First-principles data

| Crystal | Functional | Remark | Result |
|---|---|---|---|
| single Nb atom on free-standing ML 1H-MoS$_{2}$ with one empty S column | r2SCAN+rVV10 | not checked against measurements | barrier to pass through the sheet from where it lands 3.58 eV |
| one Ta atom on free-standing monolayer 1H-MoS2 with a 21.8° tilt boundary of pentagons and heptagons, with S-S bonds | r2SCAN+rVV10 | not checked against measurements; the atom falls into the opening, which then holds it; a hop in from further out wasn't calculated; leaving the opening costs more | barrier to pass through the sheet from where it lands 0.00 eV |
| single Ru atom on freestanding monolayer h-BN with a tetravacancy (one N and its three nearest neighbours missing) | r2SCAN+rVV10 | not checked against measurements; the atom falls into the opening, which then holds it; leaving the opening costs more | barrier to pass through the sheet from where it lands 0.00 eV |
| one Al atom on a free-standing pristine PtS$_{2}$ monolayer with the octahedral 1T structure | r2SCAN+rVV10 | not checked against measurements; a trap on the path costs more to leave | barrier to pass through the sheet from where it lands 0.09 eV |
| one Na atom on free-standing graphene with a Stone-Wales defect | rev-vdW-DF2 on r2SCAN+rVV10 geometries | not checked against measurements | barrier to pass through the sheet from where it lands 8.21 eV |
| single Pt atom on suspended 1H-MoS$_{2}$ monolayer with a 21.8° 5-7 tilt grain boundary having S-S bonds | RPBE on r2SCAN+rVV10 geometries | not checked against measurements; leaving the opening costs more | barrier to pass through the sheet from where it lands 1.06 eV; barrier to pass through the sheet from its deepest site 1.52 eV |
| isolated In atom on substrate-free 1T-PtSe$_{2}$ single layer with a cross-layer Se vacancy pair on nearest-neighbour top and bottom sites | r2SCAN+rVV10 | not checked against measurements; may not be converged; a trap on the path costs more to leave; leaving the opening costs more | barrier to pass through the sheet from where it lands 0.66 eV |
| Zr single atom on freestanding graphene with a one-hexagon pore whose 6 edge atoms are singly passivated by H | r2SCAN+rVV10 | not checked against measurements | barrier to pass through the sheet from where it lands 0.82 eV |
| W/1T-TiS$_{2}$ monolayer with one upper-face S monovacancy (one W atom, no substrate) | r2SCAN+rVV10 | not checked against measurements; a lower path may be missing; a trap on the path costs more to leave; from below, a trap on the path costs more to leave; the highest hop lies on one face, not in the crossing | barrier to pass through the sheet from where it lands (from above) 0.82 eV; barrier to pass through the sheet from where it lands (from below) 1.33 eV |
| one Mg atom on free-standing pristine monolayer GaS | HSE06+rVV10 on r2SCAN+rVV10 geometries | not checked against measurements | barrier to pass through the sheet from where it lands 1.85 eV |
| Y single atom on free-standing 1L h-BN with a four-atom vacancy cluster (one N plus three neighbours) terminated by 6 H, one per rim atom | r2SCAN+rVV10 | not checked against measurements | barrier to pass through the sheet from where it lands 0.76 eV; barrier to pass through the sheet from its deepest site 0.82 eV |
| one Mn atom on free-standing graphene with a four-atom hole (one C and its three neighbours) whose 6 rim atoms each carry one H | r2SCAN+rVV10 | not checked against measurements; assumes that the spin changes freely | barrier to pass through the sheet from where it lands 1.05 eV |
| one Li atom on free-standing monolayer 1H-MoS2 with two S vacancies, one in each face and as close as they can be, at 4% biaxial tension | RPBE on r2SCAN+rVV10 geometries | not checked against measurements | barrier to pass through the sheet from where it lands 2.77 eV |
| Ru single atom + V_Se(top) in free-standing InSe monolayer | HSE06+rVV10 on r2SCAN+rVV10 geometries | not checked against measurements; a trap on the path costs more to leave; from below, a trap on the path costs more to leave; assumes that the spin changes freely; leaving the opening costs more | barrier to pass through the sheet from where it lands (from above) 1.80 eV; barrier to pass through the sheet from where it lands (from below) 0.02 eV |
| one Mn atom on free-standing monolayer 1T-PtS2 with one S vacancy in the upper face | HSE06+rVV10 on r2SCAN+rVV10 geometries | not checked against measurements; from below, a trap on the path costs more to leave | barrier to pass through the sheet from where it lands (from above) 2.09 eV; barrier to pass through the sheet from where it lands (from below) 1.74 eV |
| single Na adatom on a defect-free, free-standing h-BN monolayer | rev-vdW-DF2 on r2SCAN+rVV10 geometries | not checked against measurements | barrier to pass through the sheet from where it lands 9.27 eV |
| Pt adatom on free-standing 1H-MoTe$_{2}$ monolayer with a Mo monovacancy | r2SCAN+rVV10 | not checked against measurements; the atom falls into the opening, which then holds it; a hop in from further out wasn't calculated; leaving the opening costs more | barrier to pass through the sheet from where it lands 0.00 eV |
| isolated Br atom on suspended pristine monolayer h-BN | HSE06-D3(BJ) on r2SCAN+rVV10 geometries | r2SCAN+rVV10 missed the one such barrier measured; bonds of the sheet break open; the atom probably desorbs more easily than it passes; partly strain, at r2SCAN+rVV10's lattice constant | barrier to pass through the sheet from where it lands 10.90 eV |
| one Pt atom adsorbed on free-standing monolayer h-BN perforated by a six-atom (one-ring) hole | r2SCAN+rVV10 | not checked against measurements; the atom falls into the opening, which then holds it; leaving the opening costs more | barrier to pass through the sheet from where it lands 0.00 eV |
| Na/1T-HfS$_{2}$ monolayer with one upper-face S monovacancy (one Na atom, no substrate) | HSE06+rVV10 on r2SCAN+rVV10 geometries | not checked against measurements | barrier to pass through the sheet from where it lands (from above) 3.61 eV; barrier to pass through the sheet from where it lands (from below) 3.41 eV |
| lone sodium adatom on suspended monolayer 1H-MoSe$_{2}$ with one Mo and three of its coordinating Se atoms missing, cut from the upper surface | RPBE on r2SCAN+rVV10 geometries | not checked against measurements | barrier to pass through the sheet from where it lands (from above) 1.25 eV; barrier to pass through the sheet from where it lands (from below) 1.21 eV |
| one Sb atom on free-standing monolayer 1H-WSe2 with two Se vacancies, one in each face and as close as they can be | rev-vdW-DF2 on r2SCAN+rVV10 geometries | not checked against measurements | barrier to pass through the sheet from where it lands 2.68 eV |
| isolated In atom on substrate-free 1T-TiS$_{2}$ single layer with a cross-layer S vacancy pair on nearest-neighbour top and bottom sites | RPBE on r2SCAN+rVV10 geometries | not checked against measurements; the empty opening is metastable; assumes that the spin changes freely | barrier to pass through the sheet from where it lands 1.87 eV |
| single Zn atom on free-standing ML 1H-MoS$_{2}$ with one empty S column | RPBE on r2SCAN+rVV10 geometries | not checked against measurements; assumes that the spin changes freely | barrier to pass through the sheet from where it lands 3.04 eV |